3C-gallium phosphide, O_{P}–Zn_{Ga}, charge -1, spin 1/2, about Cs symmetry, nucleus: O with 2 Ga at 1.94 Å and 1 Zn at 2.12 Å, part of the defect, 2.75 Å from the atom with the most spin; r2SCAN on HSE06 geometries (remark: this charge is never the stable one); eQV_zz/h at the ¹⁷O nucleus: 5.16 MHz; ∫(ρ↑ − ρ↓) dV over the atom's Voronoi cell: 0.102 electrons
amorphous In-Ga oxide (In:Ga = 1:2), O atom (bonded to 2 In and 1 Ga at 1.82 to 2.20 Å), defect-free, quenched sample 7; LAK on r2SCAN geometries (remark: such values missed their lab check; a learned potential made the glass); ¹⁷O NMR quadrupolar coupling parameter C_Q: 5.21 MHz
Ta2N (space group P-31m), dissolved Sb, rich limits set by the pure elements or spontaneous vacancies, ignoring other compounds; r²SCAN (remark: not checked against measurements); Q_int (equilibrium, Ta-rich, from the most stable site): 5.83 eV; Q_int (equilibrium, N-rich, from the most stable site): 7.37 eV
Ru(CH3NC(CH3)NCH2)(Me-amd) adsorbed on Al/Ru-terminated RuAl(110), Me-amd: N,N'-dimethylacetamidinate; rev-vdW-DF2; Bader charge on the adsorbate (net): -1.15 e; work function change upon adsorption at one adsorbate per 1.77 nm²: -1.08 eV; highest adsorbate normal-mode frequency (harmonic approximation): 3083 cm⁻¹
Ni₂Al₃ (space group P3̄m1), vacancy-assisted Ta migration, replacing aluminum, with an aluminum-site vacancy as its partner; r²SCAN (remark: not checked against measurements); vacancy–solute binding energy, positive for attraction: 0.31 eV
the aqueous conversion of [ZnI2(H2O)2] (tetrahedral, singlet) to [ZnI2(H2O)3] (trigonal bipyramidal, singlet), balanced by liquid water; r2SCAN-D4/SMD//B3LYP-D4 with no outer waters (remark: not checked against measurements); standard Gibbs free energy change at 25 °C: 6.6 kJ/mol
diamond-cubic Ge (space group Fd-3m), Pt on Ge's site, in its lowest form at each charge; HSE06 (remark: the spin is unsure); V_rel (q = 0): -1.9 Å3; minimum dE_f/dε over defect orientations for biaxial tensile strain in the (001) plane, charge state 0: -57 meV/%; maximum dE_f/dε over defect orientations for biaxial tensile strain in the (001) plane, charge state 0: 149 meV/%; lowest slope of formation energy vs. tensile strain among defect orientations, uniaxial stress along [110], charge 0: -28 meV/%; rate of change of the formation energy with uniaxial-stress tensile strain along [110], q = 0, highest value over orientations: 73 meV/%
pristine (111) facet of Ir, ordered monolayer of the thiol C12H10S (R-SH → RS* + ½ H2, R = biphenyl-4-yl), 5.24 molecules/nm², 2 per cell; r2SCAN+rVV10 on rev-vdW-DF2 geometries (remark: not checked against measurements); substrate workfunction (WF) before SAM deposition: 5.63 eV
monoclinic zirconia, Sn_{Zr} center, charge -1, spin 1/2, about C1 symmetry, nucleus: O with 3 Zr at 2.12 to 2.21 Å, 2.53 Å from the atom with the most spin; HSE06 (remark: this charge is never the stable one); ¹⁷O Fermi contact term: -31.8 MHz; uniaxial hyperfine constant b of the oxygen-17 nucleus (A∥ = a + 2b): -5.34 MHz; eQV_zz/h at the ¹⁷O nucleus: 0.95 MHz; asymmetry parameter η: 0.79; ∫(ρ↑ − ρ↓) dV over the atom's Voronoi cell: 0.045 electrons; site-projected net spin of s character (PAW sphere): 0.004 electrons
ScAl (space group Pm3̄m), vacancy-assisted Re migration, Al sublattice, paired with V_Al, rich limits at the elemental references or the onset of spontaneous vacancy formation, other compounds not considered; PBEsol on r2SCAN geometries (remark: the same calculation in r2SCAN missed its lab check; diffusion in real samples may be far faster); diffusion activation energy at the equilibrium vacancy concentration under Sc-rich conditions: 3.50 eV; diffusion activation energy at the equilibrium vacancy concentration under Al-rich conditions: 4.44 eV
H₂O₂ cleavage of the Al-N bond in Al(NH₂)₂(NH₃)-NHAl(NH₂)₂(NH₃), a cluster model of AlN, in aqueous solution, with the O-O bond of H₂O₂ left intact, 1 M etchant, 3 extra explicit solvent waters, competing path to the lowest found, bond from metal to incoming group forms first; ωB97M-V/SMD//B3LYP-D4 (remark: this method missed its lab check; the metal has fewer neighbors than in many solids, so may react far more easily than its film; the metal may hold too few waters; ωB97M-V's barriers on metals are below measured ones; forms with a further bridge, which can be much lower, were left out); largest free energy barrier at 25 °C measured from the reactants or any preceding minimum: 57.5 kJ/mol
Cd substituting for Al at the Σ7 (321)[-111] symmetric tilt grain boundary in fcc Al, one Cd atom per 0.30 nm² of boundary, pulled along its normal at 0 K with the lateral lattice held, 52-site bicrystal 4.9 Å across at its narrowest with boundaries 14 Å apart, strain counted from the clean bicrystal's length; r²SCAN; most-stretched Al–Al bond length at peak stress: 4.40 Å; maximum cavity radius at peak stress, measured to the closest nucleus: 2.3 Å; max. lateral slip, neighbouring atoms, at peak stress: 0.5 Å